First-principles data

We ran BEEF-vdW on rev-vdW-DF2 geometries on an ordered monolayer of the carboxylic acid C7HF5O2 (R-COOH → RCOO* + H*, R = pentafluorophenyl, H* on a surface anion) on pristine (110) surface of rutile SnO₂ (3.11 molecules per nm², 2 per cell) (remark: not checked against measurements; sensitive to the slab's thickness) and found that its per-molecule reaction energy ΔE_r (from the uncoated surface and gaseous reactant, ΔE_r < 0 favorable) is -2.40 eV.
We ran BEEF-vdW on rev-vdW-DF2 geometries on an ordered monolayer of the phosphonic acid C11H26NO3P (R-PO(OH)2 → RPO3H* + ½ H2, R = 11-aminoundecyl) on clean platinum (111) surface (5 molecules per nm², 1 per cell) (remark: not checked against measurements; includes a rearrangement of the surface) and found that its per-molecule reaction energy ΔE_r (from the uncoated surface and gaseous reactant, ΔE_r < 0 favorable) is -0.85 eV.
When an ordered monolayer of the alcohol C8H18O (R-OH → RO* + H*, R = octyl, H* on a surface anion) on unmodified ZrO₂(-111) in the monoclinic phase (4.51 molecules per nm², 2 per cell) is calculated with optB88-vdW on rev-vdW-DF2 geometries (remark: not checked against measurements; protons moved, so the layer isn't quite the equation's product), the per-molecule reaction energy ΔE_r (from the uncoated surface and gaseous reactant, ΔE_r < 0 favorable) is -2.14 eV.
When an ordered monolayer of the alcohol C8H18O (R-OH → RO* + H*, R = octyl, H* on a surface anion) on alpha-phase Al₂O₃ with a clean exposed (1-102) plane (4.11 molecules per nm², 1 per cell) is calculated with optB88-vdW on rev-vdW-DF2 geometries (remark: not checked against measurements), the per-molecule reaction energy ΔE_r (from the uncoated surface and gaseous reactant, ΔE_r < 0 favorable) is -2.76 eV.
We ran optB88-vdW on rev-vdW-DF2 geometries on an ordered monolayer of the alkyne C8H6 (R-C≡CH → RCC* + ½ H2, R = phenyl) on clean tantalum (110) surface (3.72 molecules per nm², 2 per cell) (remark: not checked against measurements) and found that its per-molecule reaction energy ΔE_r (from the uncoated surface and gaseous reactant, ΔE_r < 0 favorable) is -4.21 eV.
When an ordered monolayer of the carboxylic acid C7H6O2 (R-COOH → RCOO* + ½ H2, R = phenyl) on adsorbate-free W₂N(001) (tetragonal, β-Mo₂N prototype) (3.64 molecules per nm², 2 per cell) is calculated with optB88-vdW on rev-vdW-DF2 geometries (remark: not checked against measurements; the uncoated surface has a lower, rebuilt form; a carboxylate has bent over, and binds through its carbon too; a ring has leant over, and binds through its carbons), the per-molecule reaction energy ΔE_r (from the uncoated surface and gaseous reactant, ΔE_r < 0 favorable) is -3.37 eV.
When an ordered monolayer of the amine C18H39N (R-NH2 → RNH2*, R = octadecyl) on adsorbate-free RuO₂(110) (2.55 molecules per nm², 1 per cell) is calculated with optB88-vdW on rev-vdW-DF2 geometries (remark: not checked against measurements; r2SCAN+rVV10's magnetism here may be an artefact; without spin, though the layer may be magnetic), the per-molecule reaction energy ΔE_r (from the uncoated surface and gaseous reactant, ΔE_r < 0 favorable) is -4.23 eV.
When an ordered monolayer of the phosphonic acid C11H23O3P (R-PO(OH)2 → RPO3H* + ½ H2, R = undec-10-enyl) on bare Ni(111) (3.21 molecules per nm², 1 per cell) is calculated with r2SCAN+rVV10 on rev-vdW-DF2 geometries (remark: not checked against measurements), the per-molecule reaction energy ΔE_r (from the uncoated surface and gaseous reactant, ΔE_r < 0 favorable) is -2.67 eV and the work function Φ of the uncoated substrate is 5.01 eV.
When an ordered monolayer of the carboxylic acid C7H6O2 (R-COOH → RCOO* + ½ H2, R = phenyl) on bare CoSi2(111), ending in a Si-Co-Si trilayer (3.28 molecules per nm², 2 per cell) is calculated with r2SCAN+rVV10 on rev-vdW-DF2 geometries (remark: not checked against measurements), the per-molecule reaction energy ΔE_r (from the uncoated surface and gaseous reactant, ΔE_r < 0 favorable) is -1.59 eV and the work function Φ of the uncoated substrate is 5.34 eV.
We ran BEEF-vdW on rev-vdW-DF2 geometries on an ordered monolayer of the phosphonic acid C4H11O3P (R-PO(OH)2 → RPO3H* + H*, R = butyl, H* on a surface anion) on pristine (110) surface of rutile TiO₂ (3.49 molecules per nm², 2 per cell) (remark: not checked against measurements; sensitive to the slab's thickness; protons moved, so the layer isn't quite the equation's product) and found that its per-molecule reaction energy ΔE_r (from the uncoated surface and gaseous reactant, ΔE_r < 0 favorable) is -1.90 eV.
We ran optB88-vdW on rev-vdW-DF2 geometries on an ordered monolayer of the phosphonic acid C8H19O3P (R-PO(OH)2 → RPO3H* + H*, R = octyl, H* on a surface anion) on bare tetragonal SrTiO3(001), TiO2-ended (4.95 molecules per nm², 3 per cell) (remark: not checked against measurements; a proton has passed between the heads, so the equation gives their average form) and found that its per-molecule reaction energy ΔE_r (from the uncoated surface and gaseous reactant, ΔE_r < 0 favorable) is -3.47 eV.
When an ordered monolayer of the phosphonic acid C11H23O3P (R-PO(OH)2 → RPO3H* + ½ H2, R = undec-10-enyl) on clean iridium (111) surface (3.93 molecules per nm², 1 per cell) is calculated with BEEF-vdW on rev-vdW-DF2 geometries (remark: not checked against measurements; a thicker slab probably binds a little more strongly), the per-molecule reaction energy ΔE_r (from the uncoated surface and gaseous reactant, ΔE_r < 0 favorable) is -1.43 eV.
When an ordered monolayer of the amine C8H19N (R-NH2 → RNH2*, R = octyl) on adsorbate-free AlN(10-10) (2.59 molecules per nm², 2 per cell) is calculated with r2SCAN+rVV10 on rev-vdW-DF2 geometries (remark: not checked against measurements; protons moved, so the layer isn't quite the equation's product), the per-molecule reaction energy ΔE_r (from the uncoated surface and gaseous reactant, ΔE_r < 0 favorable) is -3.23 eV.
When an ordered monolayer of the phosphonic acid C7H9O3P (R-PO(OH)2 → RPO3H* + ½ H2, R = benzyl) on clean molybdenum (110) surface (4.77 molecules per nm², 2 per cell) is calculated with BEEF-vdW on rev-vdW-DF2 geometries (remark: not checked against measurements), the per-molecule reaction energy ΔE_r (from the uncoated surface and gaseous reactant, ΔE_r < 0 favorable) is -2.21 eV and the work function Φ of the uncoated substrate is 4.79 eV.
When an ordered monolayer of the amine C4H11N (R-NH2 → RNH2*, R = butyl) on bare Ag(111) (3.97 molecules per nm², 2 per cell) is calculated with BEEF-vdW on rev-vdW-DF2 geometries (remark: not checked against measurements; not every molecule is bonded to the surface), the per-molecule reaction energy ΔE_r (from the uncoated surface and gaseous reactant, ΔE_r < 0 favorable) is -0.53 eV.
We ran r2SCAN+rVV10 on rev-vdW-DF2 geometries on an ordered monolayer of the amine C18H39N (R-NH2 → RNH2*, R = octadecyl) on adsorbate-free NiAl(110) (3.46 molecules per nm², 2 per cell) (remark: not checked against measurements) and found that its per-molecule reaction energy ΔE_r (from the uncoated surface and gaseous reactant, ΔE_r < 0 favorable) is -2.29 eV and its work function Φ of the uncoated substrate is 4.88 eV.
We ran rev-vdW-DF2 on an ordered monolayer of the phosphonic acid C8H19O3P (R-PO(OH)2 → RPO3* + H2, R = octyl) on clean aluminum (111) surface (4.84 molecules per nm², 1 per cell) (remark: not checked against measurements; a thicker slab binds a little more weakly; the molecules pull a cation off the surface, and may etch it) and found that its per-molecule reaction energy ΔE_r (from the uncoated surface and gaseous reactant, ΔE_r < 0 favorable) is -4.47 eV and its area-normalized reaction energy with respect to the uncoated substrate and the vapor (negative values favorable) is -21.6 eV/nm².
When an ordered monolayer of C6H6O (R-OH → RO* + H*, R = phenyl, H* on a surface anion) on adsorbate-free MgO(100) (3.25 molecules per nm², 2 per cell) is calculated with r2SCAN+rVV10 on rev-vdW-DF2 geometries (remark: not checked against measurements; protons moved, so the layer isn't quite the equation's product), the per-molecule reaction energy ΔE_r (from the uncoated surface and gaseous reactant, ΔE_r < 0 favorable) is -1.31 eV.
We ran r2SCAN+rVV10 on rev-vdW-DF2 geometries on an ordered monolayer of the carboxylic acid C12H25NO2 (R-COOH → RCOO* + H*, R = 11-aminoundecyl, H* on a surface anion) on adsorbate-free GaN(10-10) (3.04 molecules per nm², 1 per cell) (remark: not checked against measurements) and found that its per-molecule reaction energy ΔE_r (from the uncoated surface and gaseous reactant, ΔE_r < 0 favorable) is -4.62 eV.
We ran rev-vdW-DF2 on an ordered monolayer of the thiol C18H38S (R-SH → RS* + ½ H2, R = octadecyl) on adsorbate-free RuAl(110) (5.32 molecules per nm², 2 per cell) (remark: not checked against measurements; r2SCAN+rVV10's magnetism here may be an artefact) and found that its per-molecule reaction energy ΔE_r (from the uncoated surface and gaseous reactant, ΔE_r < 0 favorable) is -3.40 eV, its area-normalized reaction energy with respect to the uncoated substrate and the vapor (negative values favorable) is -18.1 eV/nm² and its work function Φ of the uncoated substrate is 4.96 eV.
When an ordered monolayer of the amine C12H27N (R-NH2 → RNH2*, R = dodecyl) on clean palladium (111) surface (5.09 molecules per nm², 1 per cell) is calculated with rev-vdW-DF2 (remark: not checked against measurements; r2SCAN+rVV10's magnetism here may be an artefact), the per-molecule reaction energy ΔE_r (from the uncoated surface and gaseous reactant, ΔE_r < 0 favorable) is -1.69 eV, the area-normalized reaction energy with respect to the uncoated substrate and the vapor (negative values favorable) is -8.6 eV/nm² and the work function Φ of the uncoated substrate is 5.60 eV.
We ran rev-vdW-DF2 on an ordered monolayer of the carboxylic acid C13H23F3O2 (R-COOH → RCOO* + ½ H2, R = 12,12,12-trifluorododecyl) on clean copper (100) surface (3.94 molecules per nm², 1 per cell) (remark: not checked against measurements) and found that its per-molecule reaction energy ΔE_r (from the uncoated surface and gaseous reactant, ΔE_r < 0 favorable) is -1.91 eV, its area-normalized reaction energy with respect to the uncoated substrate and the vapor (negative values favorable) is -7.5 eV/nm² and its work function Φ of the uncoated substrate is 4.82 eV.
We ran r2SCAN+rVV10 on rev-vdW-DF2 geometries on an ordered monolayer of the phosphonic acid C6H7O3P (R-PO(OH)2 → RPO3H* + H*, R = phenyl, H* on a surface anion) on adsorbate-free hexagonal-phase La₂O₃(0001) (3.74 molecules per nm², 2 per cell) (remark: not checked against measurements; protons moved, so the layer isn't quite the equation's product; includes a rearrangement of the surface) and found that its per-molecule reaction energy ΔE_r (from the uncoated surface and gaseous reactant, ΔE_r < 0 favorable) is -4.21 eV.
We ran rev-vdW-DF2 on an ordered monolayer of the thiol C12H26S (R-SH → RS* + ½ H2, R = dodecyl) on adsorbate-free TiC(100) (3.57 molecules per nm², 1 per cell) (remark: not checked against measurements) and found that its per-molecule reaction energy ΔE_r (from the uncoated surface and gaseous reactant, ΔE_r < 0 favorable) is -1.88 eV, its area-normalized reaction energy with respect to the uncoated substrate and the vapor (negative values favorable) is -6.7 eV/nm² and its work function Φ of the uncoated substrate is 4.72 eV.